First-principles data

## SnHfS3Se (Pm)
MS0 results
average electron effective mass: 0.40 m_0